Ti substituting for Al at the coincidence interface of RhAl(110) with O-terminated α-quartz SiO2(0001), most stable site, one solute atom per 1.25 nm², matched at 10:6 surface cells, rotated by 0°, SiO2 strained by 0.9% and -1.1% | r2SCAN (remark: an idealized interface, with no sites tried inside the SiO2; the partner has distorted) | r_min(Ti–O) measured from the solute: 1.83 angstrom | r_min(Ti–Rh) measured from the solute: 2.48 angstrom | atoms-in-molecules (AIM) charge of the Ti solute atom: 1.69 e | atomic volume of the Ti solute (Voronoi): 14.1 Å3